{"formula": "LiZn₂AlSe₄", "sg": "I4̄2m, No. 121", "case": "(101) surface", "xc": "r²SCAN", "adsorption energy of whole H2 in r2SCAN [eV]": -0.16}
{"formula": "tetrabasic lead sulfate (Pb₅O₄(SO₄))", "case": "(011) surface", "xc": "r²SCAN", "adsorption energy of whole H2 in r2SCAN [eV]": -0.06}
{"formula": "Zr₃ZnN", "sg": "Cmcm, No. 63", "case": "(130) surface", "xc": "r²SCAN", "adsorption energy of whole H2 in r2SCAN [eV]": -0.33}
{"formula": "MgB₂O₄", "sg": "Pbcn, No. 60", "case": "(101) surface", "xc": "r²SCAN", "adsorption energy of whole H2 in r2SCAN [eV]": -0.12}
{"formula": "Ta2VO6", "sg": "P42/mnm", "case": "(110) surface", "xc": "r²SCAN", "adsorption energy of whole H2 in r2SCAN [eV]": -0.30}
{"formula": "Ag4CdGe2S7", "sg": "Cc", "case": "(010) surface", "xc": "r²SCAN", "adsorption energy of whole H2 in r2SCAN [eV]": -0.07}
{"formula": "FeCo₅Ga₆", "sg": "Immm, No. 71", "case": "(001) surface", "xc": "r²SCAN", "adsorption energy of whole H2 in r2SCAN [eV]": -0.57}
{"formula": "tetragonal Nb₄N₃", "case": "(100) surface", "xc": "r²SCAN", "adsorption energy of whole H2 in r2SCAN [eV]": -0.38}
{"formula": "TlLa₄Te₃", "sg": "I4/mmm, No. 139", "case": "(100) surface", "xc": "r²SCAN", "adsorption energy of whole H2 in r2SCAN [eV]": -0.17}
{"formula": "Ti2IrGa3", "sg": "P63/mmc", "case": "(0001) surface", "xc": "r²SCAN", "adsorption energy of whole H2 in r2SCAN [eV]": -0.19}
{"formula": "Ti₃C₂Sb", "sg": "P6₃/mmc, No. 194", "case": "(0001) surface", "xc": "r²SCAN", "adsorption energy of whole H2 in r2SCAN [eV]": -0.36}
{"formula": "Zr₂N", "sg": "P4₂/mnm, No. 136", "case": "(110) surface", "xc": "r²SCAN", "adsorption energy of whole H2 in r2SCAN [eV]": -0.31}